{"compound": "monoclinic CuGeSiP₃", "space_group": "Cc", "method": "r²SCAN+rVV10", "hole effective mass in the heaviest direction [m_e]": 14.61, "energy separation to the next band at the valence band maximum [eV]": 0.20, "minimum VB1–VB2 splitting over states near the VBM [eV]": 0.13, "heavier-carrier mean m* [m_e]": 0.40, "e–h directional contrast": 18.3}
{"compound": "Cs2SrTa2O7", "space_group": "R-3m", "method": "DFT-r2SCAN", "remark": "or more", "hole effective mass in the heaviest direction [m_e]": 50}
{"compound": "tetragonal rubidium tin telluride (Rb₂SnTe₅)", "space_group": "I4/mcm", "method": "r²SCAN+rVV10", "hole effective mass in the heaviest direction [m_e]": 1.75, "energy separation to the next band at the valence band maximum [eV]": 0.19, "closest approach in energy of the next band to the lowest conduction band in the vicinity of the CBM [eV]": 0.15, "minimum VB1–VB2 splitting over states near the VBM [eV]": 0.04, "electron Fermi surface complexity factor": 1.3}
{"compound": "ZnP4", "space_group": "P41212", "method": "DFT-r2SCAN", "hole effective mass in the heaviest direction [m_e]": 1.03, "energy separation to the next band at the valence band maximum [eV]": 0.24, "closest approach in energy of the next band to the lowest conduction band in the vicinity of the CBM [eV]": 0.00, "minimum VB1–VB2 splitting over states near the VBM [eV]": 0.00, "splitting between the spin-up and spin-down conduction band minima [eV]": 0.00, "absolute VBM offset between spin channels [eV]": 0.00}
{"compound": "rhombohedral La₂CBr₂", "space_group": "R3̄m", "method": "a calculation of effective masses (r²SCAN on HSE06+D3's structure, without spin-orbit coupling)", "hole effective mass in the heaviest direction [m_e]": 18.58, "energy separation to the next band at the valence band maximum [eV]": 0.28, "closest approach in energy of the next band to the lowest conduction band in the vicinity of the CBM [eV]": 2.05, "minimum VB1–VB2 splitting over states near the VBM [eV]": 0.17}
{"compound": "triclinic cesium tin selenide (CsSnSe₃)", "space_group": "P1̄", "method": "r²SCAN+rVV10", "hole effective mass in the heaviest direction [m_e]": 4.11, "energy separation to the next band at the valence band maximum [eV]": 0.61, "closest approach in energy of the next band to the lowest conduction band in the vicinity of the CBM [eV]": 0.77, "minimum VB1–VB2 splitting over states near the VBM [eV]": 0.25, "max(me*, mh*) over all directions [m_e]": 4.11}
{"compound": "cubic barium titanium tin oxide (Ba₂TiSnO₆)", "space_group": "Fm3̄m", "method": "DFT-r2SCAN", "hole effective mass in the heaviest direction [m_e]": 1.905, "energy separation to the next band at the valence band maximum [eV]": 0.00, "electron Fermi surface complexity factor": 4.4}
{"compound": "orthorhombic Bi₂GeO₅", "space_group": "Cmc2₁", "method": "DFT-r2SCAN", "hole effective mass in the heaviest direction [m_e]": 5.97, "energy separation to the next band at the valence band maximum [eV]": 0.49, "closest approach in energy of the next band to the lowest conduction band in the vicinity of the CBM [eV]": 1.10, "minimum VB1–VB2 splitting over states near the VBM [eV]": 0.26}
{"compound": "cubic CrSI", "space_group": "F4̄3m", "method": "r²SCAN+rVV10", "hole effective mass in the heaviest direction [m_e]": 3.10, "energy separation to the next band at the valence band maximum [eV]": 0.16, "closest approach in energy of the next band to the lowest conduction band in the vicinity of the CBM [eV]": 0.33, "minimum VB1–VB2 splitting over states near the VBM [eV]": 0.00}
{"compound": "vacancy-ordered double perovskite Rb2HfCl6", "space_group": "Fm-3m", "method": "r²SCAN+rVV10", "hole effective mass in the heaviest direction [m_e]": 1.99, "energy separation to the next band at the valence band maximum [eV]": 0.00, "closest approach in energy of the next band to the lowest conduction band in the vicinity of the CBM [eV]": 0.00, "minimum VB1–VB2 splitting over states near the VBM [eV]": 0.00, "heavier-carrier mean m* [m_e]": 2.02, "⟨m*⟩(heavier carrier)/⟨m*⟩(lighter carrier)": 1.02}
{"compound": "hexagonal ordered W₀.₅Mo₀.₅Te₂", "space_group": "P6̄m2", "method": "DFT-r2SCAN", "hole effective mass in the heaviest direction [m_e]": 7.49, "energy separation to the next band at the valence band maximum [eV]": 0.24, "closest approach in energy of the next band to the lowest conduction band in the vicinity of the CBM [eV]": 0.22, "minimum VB1–VB2 splitting over states near the VBM [eV]": 0.21, "direction-averaged effective mass of electrons or holes, whichever is heavier (r2SCAN) [m_e]": 0.79, "electron–hole directional contrast (r2SCAN)": 10.3}
{"compound": "monoclinic Hg₂GeSe₂S₂", "space_group": "P2₁", "method": "DFT-r2SCAN", "hole effective mass in the heaviest direction [m_e]": 1.61, "hole DOS mass [m_e]": 1.64, "energy separation to the next band at the valence band maximum [eV]": 0.04, "minimum VB1–VB2 splitting over states near the VBM [eV]": 0.00}
{"compound": "zinc-blende ZnSe", "space_group": "F-43m", "lab value": "hole mass 0.6 m_e (density-of-states)", "method": "DFT-r2SCAN", "hole effective mass in the heaviest direction [m_e]": 0.669, "energy separation to the next band at the valence band maximum [eV]": 0.00}
{"compound": "Na4CuAuSb2", "space_group": "Pnnm", "method": "r²SCAN+rVV10", "hole effective mass in the heaviest direction [m_e]": 1.08, "energy separation to the next band at the valence band maximum [eV]": 0.40, "closest approach in energy of the next band to the lowest conduction band in the vicinity of the CBM [eV]": 0.01, "minimum VB1–VB2 splitting over states near the VBM [eV]": 0.00, "heavier-carrier mean m* [m_e]": 0.49, "e–h directional contrast": 6.1}
{"compound": "cubic Cd₃SiO₅", "space_group": "P4̄3m", "method": "a calculation of effective masses (r²SCAN on HSE06's structure, without spin-orbit coupling)", "hole effective mass in the heaviest direction [m_e]": 1.53, "energy separation to the next band at the valence band maximum [eV]": 0.00, "minimum VB1–VB2 splitting over states near the VBM [eV]": 0.00}
{"compound": "Ba3PbS4", "space_group": "I4/mmm", "method": "DFT-r2SCAN", "hole effective mass in the heaviest direction [m_e]": 3.06, "energy separation to the next band at the valence band maximum [eV]": 0.69, "closest approach in energy of the next band to the lowest conduction band in the vicinity of the CBM [eV]": 0.00, "minimum VB1–VB2 splitting over states near the VBM [eV]": 0.55}
{"compound": "monoclinic zinc beryllium sulfide (Zn₃BeS₄)", "space_group": "Pm", "method": "DFT-r2SCAN", "hole effective mass in the heaviest direction [m_e]": 1.73, "energy separation to the next band at the valence band maximum [eV]": 0.07, "closest approach in energy of the next band to the lowest conduction band in the vicinity of the CBM [eV]": 0.46, "minimum VB1–VB2 splitting over states near the VBM [eV]": 0.02}
{"compound": "trigonal calcium cadmium phosphide (CaCd₂P₂)", "space_group": "P3̄m1", "method": "DFT-r2SCAN", "hole effective mass in the heaviest direction [m_e]": 0.58, "energy separation to the next band at the valence band maximum [eV]": 0.00, "closest approach in energy of the next band to the lowest conduction band in the vicinity of the CBM [eV]": 0.09, "minimum VB1–VB2 splitting over states near the VBM [eV]": 0.00, "splitting between the spin-up and spin-down conduction band minima [eV]": 0.00, "absolute VBM offset between spin channels [eV]": 0.00}
{"compound": "α-ZrNI", "method": "a calculation of effective masses (r²SCAN on HSE06+D3's structure, without spin-orbit coupling)", "hole effective mass in the heaviest direction [m_e]": 1.61, "energy separation to the next band at the valence band maximum [eV]": 0.23, "closest approach in energy of the next band to the lowest conduction band in the vicinity of the CBM [eV]": 1.67, "minimum VB1–VB2 splitting over states near the VBM [eV]": 0.15}
{"compound": "MgMn2As2", "space_group": "P-3m1", "method": "DFT-r2SCAN", "hole effective mass in the heaviest direction [m_e]": 1.71, "energy separation to the next band at the valence band maximum [eV]": 0.19, "closest approach in energy of the next band to the lowest conduction band in the vicinity of the CBM [eV]": 0.08, "minimum VB1–VB2 splitting over states near the VBM [eV]": 0.10}
{"compound": "AcGaGeO5", "space_group": "Pbam", "method": "DFT-r2SCAN", "hole effective mass in the heaviest direction [m_e]": 4.58, "energy separation to the next band at the valence band maximum [eV]": 0.18, "closest approach in energy of the next band to the lowest conduction band in the vicinity of the CBM [eV]": 2.07, "minimum VB1–VB2 splitting over states near the VBM [eV]": 0.03, "splitting between the spin-up and spin-down conduction band minima [eV]": 0.00, "absolute VBM offset between spin channels [eV]": 0.00}
{"compound": "rhombohedral CdSnO₃", "method": "DFT-r2SCAN", "hole effective mass in the heaviest direction [m_e]": 6.63, "energy separation to the next band at the valence band maximum [eV]": 0.22, "smallest vertical energy difference between the electron band and the next band near the CB edge [eV]": 4.47, "minimum VB1–VB2 splitting over states near the VBM [eV]": 0.00}
{"compound": "LiYS2", "space_group": "I41/amd", "method": "DFT-r2SCAN", "hole effective mass in the heaviest direction [m_e]": 0.97, "energy separation to the next band at the valence band maximum [eV]": 0.06, "smallest vertical energy difference between the electron band and the next band near the CB edge [eV]": 0.00, "minimum VB1–VB2 splitting over states near the VBM [eV]": 0.00, "splitting between the spin-up and spin-down conduction band minima [eV]": 0.00, "absolute VBM offset between spin channels [eV]": 0.00}
{"compound": "rhombohedral cesium yttrium telluride (CsYTe₂)", "space_group": "R3̄m", "method": "r²SCAN+rVV10", "hole effective mass in the heaviest direction [m_e]": 2.75, "hole DOS mass [m_e]": 1.13, "energy separation to the next band at the valence band maximum [eV]": 0.00, "minimum VB1–VB2 splitting over states near the VBM [eV]": 0.00}